rev-vdW-DF2//r2SCAN+rVV10 gives the reaction Hf(NMe2)4 → C8H23HfN4* + H* (by C-H scission; Hf(NMe2)4 = tetrakis(dimethylamido)hafnium) at a full inhibitor layer of aniline (bound by aniline → C6H6N* + ½ H2; 3.3 per nm²), less one molecule per cell, on bare Ru(10-10) (0.92 nm² cell) (remark: not checked against measurements; crowded by its periodic images; its electronic state is in doubt; r2SCAN+rVV10's magnetism here may be an artefact) an activation energy Ea referenced to the adsorbed state of 0.80 eV.

transition-state theory on r2SCAN+rVV10 predicts that MoO2Cl2 adsorbed on a full inhibitor layer of butanethiol (bound by BuSH + F* → C4H9S* + HF; 4.2 per nm²) on non-crystalline HfO2 with an areal fluorine density of 6.7 atoms nm⁻² (cell footprint 1.19 nm², gas pressure set to 10 Pa) (remark: not checked against measurements; one patch of a glass that a learned potential made; the slab has a lower form; with estimated vibrations) has a log10 of the equilibrium fractional coverage by the intact molecule at 400 °C, ignoring reactions of -7.1.

r2SCAN+rVV10 predicts that H2 adsorbed on methylated amorphous SiO2 (a model of SiOCH), with 2.8 Si-CH3 and 1.4 OH per nm², carrying the product of O-H* + Mo(NMe2)4 → O-Mo(NMe2)3* + HNMe2 (1.45 nm² supercell) (remark: not checked against measurements; a bond of the adsorbed molecule is much longer than in the gas; one patch of a glass that a learned potential made; the slab may have a lower form) has an energy of molecular adsorption, with negative values meaning bound of -0.27 eV.

transition-state theory on rev-vdW-DF2//r2SCAN+rVV10 predicts that bis(ethylcyclopentadienyl)ruthenium adsorbed on a full inhibitor layer of diethyl disulfide (bound by Et2S2 → 2 C2H5S*; 2.8 per nm²), less one molecule per cell, on bare TiN(100) (1.78 nm² cell, gas at 10 Pa) (remark: not checked against measurements; with estimated vibrations) has a log10 of the equilibrium fractional coverage by the intact molecule at 250 °C, ignoring reactions of -8.6.

transition-state theory on r2SCAN+rVV10 gives the reaction Ru(EtCp)2 → C14H17Ru* + H* (by C-H scission; Ru(EtCp)2 = bis(ethylcyclopentadienyl)ruthenium) at a full inhibitor layer of aniline (bound by aniline → C6H6N* + ½ H2; 2.7 per nm²), less one molecule per cell, on clean W(110) (cell footprint 1.48 nm², gas pressure set to 10 Pa) (remark: not checked against measurements; a higher saddle may lie on the way; a spectator ligand has slipped on or left its metal; an unconfirmed saddle; assumes that the H is carried off; with estimated vibrations) a common logarithm of the net per-site reaction rate in s⁻¹ at 150 °C, competition from other reactions ignored of 4.1, a common logarithm of the net per-site reaction rate in s⁻¹ at 250 °C, competition from other reactions ignored of 3.5 and a common logarithm of the net per-site reaction rate in s⁻¹ at 350 °C, competition from other reactions ignored of 2.8.

transition-state theory on optB88-vdW//r2SCAN+rVV10 gives the reaction [C4H10O3P]* + HfI4 → I* + [C4H10O3P]HfI3* at a full inhibitor layer of butylphosphonic acid (bound by BuPO3H2 → PC4H10O3* + ½ H2; 5.4 per nm²), less one molecule per cell, on clean Cu(111) (cell footprint 1.48 nm², gas pressure set to 10 Pa) (remark: not checked against measurements; a lower path may exist; from a constrained structure, not a true saddle; the reference layer relaxed to a lower form; the top may be a constrained point on the way into the layer; with estimated vibrations) an Arrhenius activation energy of the surface reaction starting from the adsorbed state at 250 °C of 2.30 eV, a common logarithm of the forward reaction rate coefficient (per second, from the adsorbed state) at 250 °C of -9.1, a log10 of the reverse rate constant in s⁻¹ at 250 °C of -7.9 and a log10 of the reaction probability per surface collision at 250 °C of -22.9.